(110) surface of fluorite CoSi<sub>2</sub> with one O adatom per cell, simulation cell covering 120 Å² of surface
functional: r2SCAN
remark: the bare face reconstructs in this cell
mean Si-O bond length at the interface with the substrate, added-atom bonds only: 1.68 Å

single O adatom per surface supercell on the Si-terminated (001) face of MnP-structured NiSi, termination whose next layer down is (Ni) at a depth of 0.59 Å, periodic surface cell of 103 Å²
functional: r2SCAN
remark: the bare face reconstructs in this cell
mean Si-O bond length at the interface with the substrate, added-atom bonds only: 1.69 Å